| Compound | Symmetry | System | Functional | Remark | Result |
|---|---|---|---|---|---|
| wurtzite AlN(0001) film sandwiched between two Pt(111) electrodes under short-circuit boundary conditions | - | 8 cation planes thick, fcc Pt strained to fit the film, abrupt single-domain model, with 1/3 H added for each outermost cation at its top interface, polarized toward the top interface, planes counted from the interface that the polarization points away from | r2SCAN+rVV10 | not checked against measurements; an electrode reconstructed | out-of-plane polar offset Δz(cation–anion) at cation plane 7 0.59 Å; out-of-plane polar offset Δz(cation–anion) at cation plane 8 0.62 Å |
| magnesium zinc selenide (MgZn3Se4) | P-43m | Sb_{Mg} center, an ordered alloy | DD-RSH-CAM | - | 0–0 transition energy for electron capture starting from charge state +2 2.40 eV; Franck–Condon shift for electron capture at charge +2 0.38 eV; ⟨ħω⟩ (e⁻ capture, initial q = +2) 25 meV; Huang–Rhys factor S (lower bound, electron capture, q = +2) 15.3; classical electron capture barrier ΔEb (initial charge +2) 2.68 eV; peak emission energy Eem for electron capture at charge +2 (if radiative) 2.02 eV |
| a single Mn adatom on Ru(0001), with a quarter layer of O in hcp hollows (2×2) | - | unreacted with the surface | r2SCAN+rVV10 | this method missed its lab check; the slab's magnetism may be an artefact | E_bind vs. free atom (> 0 if bound) 3.23 eV |
| encounter complex of RhCl(PF3)2 and SiCl2 preceding the gas-phase insertion that yields Rh(SiCl3)(PF3)2 | - | singlet | PW6B95-D3(BJ)//ωB97X-D3(BJ) | not checked against measurements | enthalpy relative to the separated reactants at 298 K -139.4 kJ mol⁻¹ |
| amorphous form of In2O3 | - | In atom (bonded to 4 O; 3.76 Å from the defect) at an O vacancy (charge +2; the missing O was bonded to 3 In; nearest metals In at 2.1 Å, In at 2.2 Å, In at 2.5 Å, In at 3.4 Å and In at 3.8 Å) | HSE06 on r2SCAN geometries | such values missed their lab check, which had only other elements; a learned potential made the glass | ¹¹⁵In NMR quadrupolar coupling parameter C_Q -114 MHz |
| elemental silicon | Fd-3m | ordered alloy with B substituting for 1 of 8 Si atoms, neutral Si7B cell of symmetry P-43m | r2SCAN meta-GGA | good to about 1 Å³ | solute-induced change in volume ΔV per atom of boron, referenced to the pure matrix -17.1 Å³ |
| borophosphosilicate glass with three B and two P to 14 Si (modelled as Si28B6P4O75) | - | reaction P-O + HCl → P-Cl + H-O of one molecule with one P-O bond, at one 1.56 Å bond picked as typical, with the attacked P bonded to 4 O, and the leaving O to 1 P and 1 Si at an angle of 147° to the bond | r2SCAN on r2SCAN+rVV10 geometries | the same calculation in r2SCAN+rVV10 missed its lab check on reaction energies; the glass is a bond-switching model | reaction energy relative to the gas-phase molecule and the pristine glass (negative = exothermic) 0.69 eV |
| Ni(CH2CHCH2)Cp adsorbed on Al-terminated NiAl(100) | - | - | rev-vdW-DF2 | this method missed its lab check on binding energies | harmonic Gibbs free energy of adsorption at 10 Pa and 200 °C -2.36 eV; harmonic Gibbs free energy of adsorption at 10 Pa and 300 °C -2.07 eV; harmonic Gibbs free energy of adsorption at 10 Pa and 400 °C -1.77 eV |